Computed values

| Compound | Symmetry | Case | Theory | Result |
|---|---|---|---|---|
| L21 TaNi₂Al | - | - | DFT-PBEsol | volume 13.0 Å³/atom |
| ordered Ti₂Mg₀.₂₅Cd₀.₇₅ | C2/m | - | DFT-PBEsol | volume 17.7 Å³/atom |
| LaYHgZn | F4̄3m | - | DFT-PBEsol | density of states within about 0.2 eV of the Fermi level 1.324 states/eV per atom; mean Fermi velocity 2.294 10⁵ m/s |
| ordered TiS₀.₅Se₁.₅ | Pm | uniaxially strained by +3% along [100] | rVV10 | lowest optical phonon at the zone centre (negative if imaginary) -86.24 cm⁻¹ |